{"compound": "dangling bond on an N atom bonded to three Ga, near SiO2/polar-GaN interfaces", "system": "1.0 Å into the GaN from interface 2, the N face, (000-1), of GaN against SiO2, total charge 0, reaction: N• + H2 → N-H + H", "method": "r²SCAN", "remark": "one path at one site in one model; the reactants have a lower arrangement; the products have a lower arrangement; not checked against measurements", "reaction energy, ΔE [eV]": -0.54}
{"compound": "Co(NO) adsorbed on Co(0001)", "method": "rev-vdW-DF2", "remark": "a ligand is bound by another atom than usual", "minimum Co(ads)-Co(surf) bond distance [angstrom]": 2.25, "d_min(N–Co), adsorbate N to surface Co [angstrom]": 1.85, "adsorbate Co–O bond length [angstrom]": 1.97, "adsorbate N–O bond length [angstrom]": 1.31}
{"compound": "beta-Si3N4", "space_group": "P63/m", "system": "C on Si's site next to C on Si's site, charge -2, atom: N with 2 Si at 1.62 Å, 2.7 Å from the defect", "method": "HSE06 ΔSCF on r²SCAN geometries", "remark": "such values missed their lab check", "ΔE_B(N 1s) relative to the same site in the perfect lattice [eV]": -3.43, "ΔE_B(N 1s) relative to the perfect-crystal N site average [eV]": -3.33}
{"compound": "AlN(0001) with 0.75 ML NH2 + 0.25 ML NH3 on the surface Al atoms", "system": "reaction N-H* + SiMe3(NMe2) → N-SiMe3* + HNMe2 (SiMe3(NMe2) = (dimethylamino)trimethylsilane), surface cell area 1.00 nm², p = 10 Pa", "method": "transition-state theory on HSE06-D3(BJ)//r²SCAN+rVV10", "remark": "r2SCAN+rVV10 missed its lab check on sticking probabilities; a lower path may exist; the polar slab has an unscreened field", "Arrhenius activation energy E_a with the adsorbed state as initial state, T = 250 °C [eV]": 2.79, "log10(k/s⁻¹) from the adsorbed state at 250 °C": -16.9, "common logarithm of the rate coefficient for the reverse process (per second) at 250 °C": -9.3, "log10 of the fraction of impinging molecules that react at 250 °C": -29.2}
{"compound": "amorphous InGaZnO4 (cooled at 3 K/ps)", "system": "H atom (neighbours In at 2.02 Å (which has 5 O), Ga at 2.13 Å (5 O); nearest O at 2.24 and 2.34 Å) with the most spin in its sphere at interstitial H (charge 0; as H on metal; nearest metals In at 2.0 Å, Ga at 2.1 Å, Ga at 2.7 Å, Ga at 2.7 Å and In at 2.8 Å)", "method": "LAK on r²SCAN geometries", "remark": "a learned potential made the glass; the structure isn't a minimum in HSE06; this form is never the stable one in HSE06", "A_iso(¹H) [MHz]": 1082, "¹H hyperfine coupling tensor principal component (smallest in magnitude) [MHz]": 1076, "intermediate-magnitude principal value of the ¹H hyperfine tensor [MHz]": 1080, "¹H HFCC (largest-magnitude principal component) [MHz]": 1089}
{"compound": "clean Cu(111)", "system": "inhibitor layer of butyl(dimethylamino)dimethylsilane (bound by SiMe2(nBu)(NMe2) → SiC8H20N* + ½ H2), 1.48 nm² periodic slab model", "method": "RPBE//r²SCAN+rVV10", "remark": "r2SCAN+rVV10 missed its lab check on layers' densities and losses", "full-layer coverage, until sites run out or further molecules gain over 0.5 eV less than the first [molecules per nm²]": 2.0}
{"compound": "cuprite cuprous oxide", "system": "V_O–V_O complex, charge 0, atom: O with 4 Cu at 1.86 to 1.96 Å, 3.4 Å from the defect", "method": "PBEsol ΔSCF on r²SCAN geometries", "remark": "such values missed their lab check", "O 1s core-level shift relative to the perfect crystal [eV]": -0.36}
{"compound": "isolated slab with 5 metal-atom layers built from bulk ferroelectric Pca21 HfO2 in the (111) orientation", "system": "c as the polar axis, uptake of 1 NH3 per surface in a 45 Å² cell", "method": "r²SCAN on r²SCAN+rVV10 geometries", "remark": "not checked against measurements; includes the effect of the field from its faces' net charge", "slab energy in excess of the bulk crystal and free NH3 at 0 K, divided by the total area of both surfaces [J/m2]": 1.014, "energy with respect to the bulk monoclinic (P21/c) phase and isolated NH3 at 0 K [meV per cation]": 346.0, "E_ads per NH3 on the clean slab (negative if exothermic) [eV]": -1.367}
{"compound": "wurtzite AlN co-doped with Zn (8.33% of cation sites) and Si (8.33% of cation sites)", "system": "zero stress, one Al40Zn4Si4N48 SQS supercell, coherent switching path through the planar layered-hexagonal structure", "method": "HSE06 on r²SCAN+rVV10 geometries", "calculated band-gap energy (at the transition state) [eV]": 4.33}
{"compound": "(3-aminopropyl)triethoxysilane adsorbed on Ru(0001), with a quarter layer of O in hcp hollows (2×2)", "system": "molecular adsorption, coverage 0.57 nm⁻²", "method": "r²SCAN+rVV10", "remark": "not checked against measurements", "ΔE_ads (negative means binding) [eV]": -2.89}
{"compound": "aqueous-phase hydrolysis of the In-P linkage by water in the In(OH)2(H2O)-PH2 cluster representing InP", "system": "1 further explicit water, in pure water, hydrolysis", "method": "ωB97M-V/SMD//B3LYP-D4", "remark": "this method missed its lab check; the metal has fewer neighbors than in many solids, so may react far more easily than its film; the metal may hold too few waters; ωB97M-V's barriers on metals are below measured ones", "overall free-energy barrier ΔG‡ (25 °C, largest climb from the reactants or any earlier minimum) [kJ mol⁻¹]": 98.9, "log10(k_Eyring/s⁻¹) per bond at 25 °C in pure water": -4.5}
{"compound": "C", "space_group": "Fd-3m", "system": "interstitial Ru, with the pure elements as reservoirs", "method": "rev-vdW-DF2 with HSE06 band edges", "remark": "a lower state may be missing; not converged with the cell's size; not checked against measurements", "defect formation enthalpy with the Fermi energy at midgap [eV]": 19.74, "stable charge state q at midgap E_F [e]": 0.00}
{"compound": "TiN(100) (clean surface)", "system": "reaction Ru(dmbd)(CO)3 → Ru(dmbd)(CO)2* + CO* (Ru(dmbd)(CO)3 = tricarbonyl(2,3-dimethylbutadiene)ruthenium) at a full inhibitor layer of butanethiol (bound by BuSH → C4H9S* + ½ H2; 5.6 per nm²), 1.78 nm² periodic slab model", "method": "optB88-vdW//r²SCAN+rVV10", "remark": "not checked against measurements; from a constrained structure, not a true saddle; the inhibitors move aside, over an unknown barrier; the reference layer relaxed to a lower form", "ΔE_TS (vs. separated reactants) [eV]": 5.63, "increase in TS energy caused by the inhibitor, relative to the uninhibited surface, each at its best site [eV]": 6.48}
{"compound": "P42/nmc-phase HfO2 whose cation sites are 6.25% Y and whose O sites are 1.56% vacant, the vacancies compensating the dopant", "system": "epitaxial constraint: polar phase (001), biaxial strain +3%, orientation of lowest energy for this phase, 1 SQS, Hf30Y2O63", "method": "r²SCAN+rVV10", "remark": "not checked against measurements; the tetragonal cell is distorted, and is tetragonal only on average", "minimum pseudocubic lattice parameter [angstrom]": 5.051, "b_pc (a_pc ≤ b_pc ≤ c_pc) [angstrom]": 5.185, "longest pseudocubic lattice parameter [angstrom]": 5.402}
{"compound": "pristine RuAl (110) facet", "system": "Mo atom (in Cl4Mo; bonded to 4 Cl, and to 2 Ru and Al of the surface) of reacted MoCl5 (split into Cl4Mo (on Al and Ru) and Cl (on Al and Ru)), 1.00 nm⁻² coverage", "method": "RPBE ΔSCF on r²SCAN+rVV10 geometries", "remark": "not checked against measurements; other products may be lower; about the mean of a spin-split line; less sure for a transition metal in a compound", "Mo 3d5/2 chemical shift ΔE_B referenced to Mo with 6 C neighbours in hexacarbonylmolybdenum vapour after adding the work function of the surface without the adsorbate [eV]": -1.81}
{"compound": "Si (silicon)", "system": "B_i center, charge 0, spin 1/2, about Cs symmetry, nucleus: Si with 1 B at 1.98 Å and 3 Si at 2.36 to 2.52 Å, part of the defect, 1.98 Å from the atom with the most spin", "method": "HSE", "remark": "this charge is never the stable one", "local spin population from Voronoi analysis [electrons]": 0.048, "atomic s spin population ρ_s (PAW sphere) [electrons]": 0.004, "site-projected net spin of p character (PAW sphere) [electrons]": 0.023, "d contribution to the site's PAW-sphere spin magnetisation [electrons]": 0.009}
{"compound": "alpha-Al2O3", "space_group": "R-3c", "system": "Ge on Al's site next to interstitial H, charge 0, C3 symmetry, local vibrational mode: the highest of 2, mainly a stretch of Ge-H", "method": "r²SCAN", "proportion of the vibrational mode's kinetic energy localised on the hydrogen of the defect": 0.99, "angle between the c axis and the displacement of the defect H atom [deg]": 0}
{"compound": "dissociation step Mo(CO)6(ad) → Mo(CO)5(ad) + CO(ad) on Mo(110) precovered with 4.6 × 10¹⁴ CO/cm²", "system": "periodic surface cell of 1.75 square nanometres", "method": "optB88-vdW//rev-vdW-DF2", "remark": "the same calculation in rev-vdW-DF2 missed its lab check on clean surfaces' barriers; the barrier may be too high, as the path starts above the reactants' lowest state", "forward activation barrier from the adsorbed reactant [eV]": 0.37, "E_TS − E(gas-phase reactant) [eV]": -3.87, "coverage-induced shift of the transition-state energy from its clean-surface value, both relative to the gas phase [eV]": 0.50}
{"compound": "fluorinated (111)-oriented slab of bixbyite In2O3 with 3.4 × 10¹⁴ fluorine atoms per cm²", "system": "reaction In* + F* + CH4(g) → In(CH3)* + HF(g) at a top In atom (originally bonded to 3 O and 3 F), in-plane supercell area: 1.78 nm2", "method": "rev-vdW-DF2//r²SCAN+rVV10", "remark": "not checked against measurements; a state may be metastable", "ligand uptake energy (negative = exothermic) [eV]": 1.90}
{"compound": "tetragonal (P42/nmc) Hf0.5Zr0.5O2 with Sn on 6.25% of the cation sites", "system": "clamped to the polar phase's (111) plane at 0% biaxial strain, in its own lowest orientation, one quasi-random Hf15Zr15Sn2O64 cell", "method": "r²SCAN+rVV10", "average volume per cation [Å³]": 33.47, "σ_∥ (mean in-plane stress, tensile positive) [GPa]": 0.0}
{"compound": "polar o-ZrO2 with 6.25% of the cations replaced by Sc and 1.56% of the O sites left vacant as compensation", "system": "(111)-oriented film, ε = -1% (biaxial), one Zr30Sc2O63 special quasirandom structure, monodomain, x1 along the long cell axis, x3 along P referenced to fluorite", "method": "GGA-PBEsol", "remark": "not checked against measurements", "stiffness coefficient C11 [GPa]": 375, "stiffness coefficient C22 [GPa]": 373, "stiffness coefficient C33 [GPa]": 370, "stiffness coefficient C23 [GPa]": 131, "stiffness coefficient C13 [GPa]": 123, "stiffness coefficient C12 [GPa]": 159}
{"compound": "CpH on the Al/Ir-terminated IrAl(110) surface", "method": "RPBE//rev-vdW-DF2", "remark": "the same calculation in rev-vdW-DF2 missed its lab check on binding energies", "adsorption Gibbs free energy ΔG_ads(T, p) at T = 200 °C and p = 10 Pa, harmonic approximation [eV]": 0.60, "adsorption Gibbs free energy ΔG_ads(T, p) at T = 300 °C and p = 10 Pa, harmonic approximation [eV]": 0.89, "adsorption Gibbs free energy ΔG_ads(T, p) at T = 400 °C and p = 10 Pa, harmonic approximation [eV]": 1.18}
{"compound": "L12 VIr3", "method": "GGA-PBEsol", "remark": "not checked against measurements", "squared free-carrier (Drude) plasma energy [eV²]": 31.0}
{"compound": "wurtzite Al0.75Sc0.25N alloyed with Y at 16.7% of the cation sites", "system": "(0001) film, -3% biaxial strain, one Al28Sc12Y8N48 SQS, lowest-barrier unconstrained switching path found, 48 f.u.", "method": "HSE06 on r²SCAN+rVV10 geometries", "remark": "not checked against measurements", "ferroelectric switching energy barrier [meV per formula unit]": 45.5}
{"compound": "4H-silicon carbide", "system": "Sr_C center, site 2a, first coordination shell 4 × Si, average site–Si distance 1.89 Å", "method": "DD-RSH-CAM", "remark": "a lower state may be missing", "zero-phonon line for electron capture in charge state +3 [eV]": 1.69, "relaxation energy for electron capture in charge state +3 [eV]": 0.24, "⟨ħω⟩ (e⁻ capture, initial q = +3) [meV]": 75, "Huang–Rhys factor (lower bound) for electron capture in the +3 charge state": 3.2, "classical nonradiative multiphonon (NMP) barrier for electron capture in charge state +3 [eV]": 2.25, "emission peak energy for radiative electron capture in charge state +3 [eV]": 1.46}
{"compound": "alpha-quartz SiO2", "space_group": "P3221", "system": "Be on Si's site, in its lowest form at each charge", "method": "HSE", "remark": "the spin is unsure; the supercell may bias an open shell's anisotropy; depends on the cell's size; not checked against measurements", "(0/-1) charge transition level above the VBM at -1.5% hydrostatic volume change [eV]": 2.245, "(0/-1) charge transition level above the VBM at +1.5% hydrostatic volume change [eV]": 2.258, "thermodynamic transition level ε(0/-1) relative to the valence band maximum under -2% biaxial strain in the (001) plane [eV]": 2.179, "thermodynamic transition level ε(0/-1) relative to the valence band maximum under +2% biaxial strain in the (001) plane [eV]": 2.281, "CTL (0/-1) from the valence band edge at -1% strain, [100] uniaxial loading, most favourable orientation [eV]": 2.266, "CTL (0/-1) from the valence band edge at +1% strain, [100] uniaxial loading, most favourable orientation [eV]": 2.273}
{"compound": "amorphous In-Ga-Zn oxide (In:Ga:Zn = 3:1:2)", "system": "O atom (bonded to 2 In and 1 Zn; 3.97 Å from the defect) at interstitial H (charge +1; as a hydroxyl; nearest metals Zn at 2.5 Å, In at 2.7 Å, Ga at 2.8 Å, Ga at 3.0 Å and In at 3.1 Å)", "method": "HSE06 on r²SCAN geometries", "remark": "such values missed their lab check; a learned potential made the glass; the structure isn't a minimum in HSE06", "nuclear quadrupole coupling constant C_Q of ¹⁷O [MHz]": 5.87}
{"compound": "zinc-blende SiGe", "space_group": "F-43m", "system": "C on Si's site next to a vacancy of Si, an ordered alloy, net spin 1 μB at charge -1 and 0 μB at charge -2", "method": "HISS", "remark": "the spin is unsure; the same atoms are lower as another defect; a lower electronic state was found; such values missed their lab check", "vertical excitation energy from the defect level to the CBM, initial charge state -2 [eV]": 0.50, "vertical emission energy for recombination of a valence band hole with the defect in charge state -2 [eV]": 0.85, "vertical valence-band-to-defect transition energy, initial charge -1 [eV]": 1.33}
{"compound": "dissociative electron ionisation of an isolated CFClI2 molecule into CFI2⁺, atomic chlorine and 2 outgoing electrons", "method": "r²SCAN-D4//ωB97X-D3(BJ)", "thermodynamic threshold energy at 0 K [eV]": 10.63}
{"compound": "decomposition of surface-bound Co(CO)3(NO) to surface-bound Co(CO)3 and NO on silicon-terminated CoSi2(111)", "method": "rev-vdW-DF2", "remark": "this method missed its lab check; the path may rise further; only an estimate, as no saddle converged", "forward activation barrier from the adsorbed reactant [eV]": 0.45, "E_TS − E(gas-phase reactant) [eV]": 0.06}
{"compound": "the gas-phase dissociation Si(OH)2(OMe)2 → Si(OH)2(OMe) + OCH3", "method": "r²SCAN-D4//ωB97X-D3(BJ)", "remark": "not checked against measurements", "bond dissociation energy at 0 K [eV]": 4.95}
{"compound": "Ta2C (tantalum hemicarbide)", "space_group": "P-3m1", "system": "V_Ta–H complex", "method": "r²SCAN", "remark": "not checked against measurements", "log10 of the vacancy-to-host-atom ratio at which half of the hydrogen is trapped at 100 °C": -12.6, "log10 of the vacancy-to-host-atom ratio at which half of the hydrogen is trapped at 400 °C": -7.0, "log10 of the vacancy-to-host-atom ratio at which half of the hydrogen is trapped at 800 °C": -4.4}